A (001) film of TiO2 (about 9 Å thick, with Se for the outermost O) was studied in PBE, where its average nearest-neighbor distance ⟨dNN⟩ equals 1.973 Å, its thickness t measured between outermost atomic centres equals 9.732 Å and its minimum distance d_min from a substitution site to any atom in the rest of the slab equals 2.329 Å.
A two-dimensional structure of BN [#187] (3-layer slab) was studied in PBE, where its valence band maximum below the vacuum level equals 5.78 eV.
A neutral Mg vacancy in MgZnF4 [Cmmm] (under -2% of biaxial strain in the (001) plane ({001} on the underlying tetragonal axes), 24-atom cell) was studied in PBE, where its mean outward relaxation of the nearest neighbours around the defect equals 0.133 Å and its largest displacement magnitude among host-lattice atoms equals 0.163 Å.
Within vdW-DF-cx, a (100)-oriented Ti4CN surface [#119] (slab thickness = 4.2 Å) is found to have a density of states within about 0.2 eV of the Fermi energy of 0.785 states/eV per atom.
a (10-10)-oriented Li4SrP2 surface [#166] (slab thickness = 6.1 Å) was studied in PBE, where its CBM depth below vacuum equals 2.86 eV.
a (001)-oriented scheelite-type AgReO4 surface (slab thickness = 11.3 Å) was studied in r2SCAN, where its calculated lowest direct bandgap equals 2.346 eV.
Within r2SCAN, RhCuAl6 [#123] (remark: doubtful) is found to have a density of states within about 0.4 eV of the Fermi energy of 0.380 states/eV per atom.
The neutral gallium vacancy (V_Ga) (site 2 of 8) in Ga8TeSe7 [#156] (48-atom supercell, referenced to the pure elements) was studied in r2SCAN+D3(BJ) (remark: doubtful: it includes the strain energy of another functional's geometry), where its E_f equals 2.94 eV.
Within r2SCAN, a (10-11)-oriented Mn4Cu surface [#166] (slab thickness = 6.4 Å) (remark: doubtful) is found to have a density of states within about 0.2 eV of the Fermi energy of 1.210 states/eV per atom.
W2MoCrN4 [#8] was studied in SevenNet-l3i5 (machine-learned potential), where its heat of formation equals -0.29 eV/atom.
Within PW91, Zr4Sc2GaTe2 [Amm2] is found to have a calculated bandgap energy of 0.00 eV.
a (110)-oriented Cs2NaScF6 surface [#225] (slab thickness = 12.1 Å) was studied in rSCAN, where its valence band maximum below the vacuum level equals 8.19 eV.
As substituting for Si in Pt3PdSi2 [C222] (25% As) was studied in PBE, where its lattice constant a equals 5.592 Å, its lattice constant b equals 6.231 Å, its lattice parameter c equals 5.586 Å, its average distance from the impurity site to the 8 nearest atoms equals 2.569 Å and its ΔV_atom/V_atom equals 2.902 %.
Within PBEsol, a (11-20)-oriented WRu surface [#166] (slab thickness = 6.9 Å) is found to have a surface energy of 3.11 J m⁻².
Within PBE, the (010) surface of Cd3Zn2S5 [Cm] (6.0 Å film) is found to have an average nearest-neighbor distance ⟨dNN⟩ of 2.389 Å, a film thickness measured between the outermost atomic centers of 4.472 Å and a minimum interatomic distance of 2.274 Å.
Within PBE, a sheet of HfZrSn2Se8 is found to have an average nearest-neighbor distance ⟨dNN⟩ of 2.705 Å, a thickness t measured between outermost atomic centres of 3.187 Å, a lattice constant a of 7.587 Å, a lattice constant b of 13.47 Å, an avg. distance from Hf to its 6 NNs of 2.702 Å and an avg. distance from Sn to its 6 NNs of 2.747 Å.
GaInO3 [#161] was studied in GLLB-SC, where its calculated bandgap energy equals 3.69 eV. Experimentally, GaInO3 (β-Ga2O3 type, C2/m) has a band gap of 3.3 eV (approximate).
Within r2SCAN, a (11-20)-oriented WSiC2 surface [#160] (slab thickness = 9.3 Å) is found to have a density of states within about 0.2 eV of the Fermi energy of 0.359 states/eV per atom.
Within HSE06, a (11-20)-oriented MgGeN2 surface [#156] (slab thickness = 9.6 Å) is found to have a valence band maximum below the vacuum level of 5.61 eV.
Within RPBE, a substitutional lead impurity at the indium site (Pb_In) in InGa2AlO6 [#146] (1 out of 4) is found to have a calculated widest gap in the density of states around EF of 1.213 eV and a calculated HOMO-LUMO gap of 0.000 eV.
Within r2SCAN, MgZn4S5 [#160] is found to have a calculated widest gap in the density of states around EF of 2.997 eV and a calculated HOMO-LUMO gap of 2.997 eV.
Within MEAM (force field), the (001) surface of PtCu2 [I4/mmm] (9.8 Å film) is found to have a surface energy of 1.18 J m⁻².
a (010)-oriented LaCu2InO4 surface [#12] (slab thickness = 7.3 Å) was studied in PBE, where its CBM depth below vacuum equals 2.88 eV.
a (11-20)-oriented WAlN2 surface [#156] (slab thickness = 4.5 Å) was studied in PBE (remark: doubtful: it includes the strain energy of another functional's geometry), where its surface energy equals 1.65 J m⁻².
a (110)-oriented LaH3 surface [#225] (slab thickness = 5.8 Å) was studied in r2SCAN, where its calculated lowest direct bandgap equals 1.365 eV. Experimentally, bulk LaH3 (Fm-3m) has an optical gap of 1.87 eV.
Within PBEsol, neutral oxygen at an interstitial site (O_i) in HfN [#194] (supercell of 36 atoms) is found to have a largest displacement magnitude among host-lattice atoms of 0.262 Å.
A neutral Cl vacancy (5-fold site) in Li6VCl8 [Fm-3m] (30-atom cell) was studied in r2SCAN, where its calculated widest gap in the density of states around EF equals 2.830 eV and its calculated HOMO-LUMO gap equals 1.433 eV.
Within PET-OMat-S+D3(BJ) (machine-learned potential), ZrTiS6 [#6] is found to have a heat of formation of -1.25 eV/atom.
Within r2SCAN, a neutral N vacancy (next to 3 Al and 1 In) in InAl2N3 [Cmc21] (24-atom cell) is found to have a mean outward relaxation of the nearest neighbours around the defect of -0.005 Å and a largest displacement magnitude among host-lattice atoms of 0.190 Å.
TiTaVN3 [C2] was studied in r2SCAN, where its density of states within about 0.4 eV of the Fermi energy equals 0.543 states/eV per atom.
A neutral N vacancy (next to 3 Si) in Zr3Si3N8 [R3] (28-atom cell) was studied in LDA (remark: doubtful: the moment doesn't fit the electron count, so bands are partly filled on this k-mesh), where its calculated widest gap in the density of states around EF equals 1.160 eV and its calculated HOMO-LUMO gap equals 0.000 eV.
Within HSEsol, a (001)-oriented alpha-cristobalite SiO2 surface (slab thickness = 6.9 Å) is found to have a calculated bandgap energy of 5.40 eV. When bulk SiO2 (phase not stated) is measured, the band gap is 9.0 eV (indirect).